Simulation summary

| Formula | System | Method | Remark | Initial-state ΔBE(O 1s) vs. the O mean in the defect-free film [eV] | Initial-state chemical shift of the O 1s XPS binding energy from the same atom's defect-free value [eV] |
|---|---|---|---|---|---|
| amorphous InGaZnO4 (cooled at 3 K/ps) | O atom (bonded to 2 In and 1 Ga; 2.73 Å from the defect) at an O vacancy holding one H (charge +1; as H on metal; the missing O was bonded to 1 In and 2 Ga; nearest metals Ga at 1.5 Å, Ga at 2.0 Å, In at 2.5 Å, In at 3.2 Å and Ga at 3.6 Å) | r2SCAN | not checked against measurements; a learned potential made the glass; includes a lasting rearrangement of the glass; without the cell's charged background, about 0.2 eV higher per unit of positive charge; with the core hole its sign may differ | -0.03 | 0.15 |